{"formula": "Zn4P6N12S", "sg": "No. 217", "case": "single N ↔ S site swap, charge: 0", "xc": "DFT-r2SCAN", "energy required to interchange two atoms on nearby lattice sites [eV]": 4.97}
{"formula": "ordered In0.125Ga0.875N", "sg": "No. 8", "case": "N vacancy, site 2a at 0.69 0 0.0", "xc": "r²SCAN with HSE06 band edges", "remark": "further charges may be stable", "ZPL energy for electron capture by the +3 charge state [eV]": 2.07, "lattice reorganization energy λ (e⁻ capture, initial q = +3) [eV]": 0.76, "average phonon energy for electron capture in charge state +3 [meV]": 37, "lower bound on the Huang–Rhys factor S for electron capture in charge state +3": 20.8, "classical energy barrier to non-radiative electron capture by the defect in charge state +3 [eV]": 0.56, "PL band maximum ħω_max for radiative capture of a CBM electron in charge state +3 [eV]": 1.30}
{"formula": "Sc4Zn2InGa", "sg": "R-3m", "case": "(10-11) surface, ending in half a plane of In over Sc", "xc": "DFT-r2SCAN", "E_surf [J m-2]": 1.48}
{"formula": "Mn3IrGe", "sg": "No. 198", "case": "isolated Mo impurity", "xc": "DFT-r2SCAN", "remark": "it replaces Mn", "enthalpy of solution at saturation [eV]": 0.64, "solute relaxation volume [Å³ per solute atom]": 0.9, "μ_solute [μ_B]": 0.2}
{"formula": "ErMoO4F", "sg": "No. 14", "case": "Co dopant on a Mo site", "xc": "DFT-HSE06", "remark": "4f levels left out", "ε(-3/-2) − E_v [eV]": 4.04, "E_c − ε(-3/-2) [eV]": 1.20}
{"formula": "wurtz-stannite Ag2CdGeS4", "case": "Sb dopant on a Ge site", "xc": "DFT-HSE06", "ε(0/+1) − E_v [eV]": 1.34, "E_c − ε(0/+1) [eV]": 0.42, "ε(-1/0) − E_v [eV]": 1.45, "E_c − ε(-1/0) [eV]": 0.30}
{"formula": "bixbyite Y2O3", "case": "Al dopant on an Y site next to a Ge dopant on an Y site", "xc": "DFT-r2SCAN", "remark": "some electrons of Al_Y–Ge_Y(-3) may be the host's own; some electrons of Al_Y–Ge_Y(-5) may be the host's own; Al_Y–Ge_Y(-5) may not be converged", "ε(-5/-3) − E_v [eV]": 4.83}
{"formula": "6H-SrIrO3(001)", "case": "outermost layer half a layer of Ir, subsurface O", "xc": "DFT-r2SCAN", "outward shift δz of outer Ir atoms with respect to mid-slab [Å]": -0.77}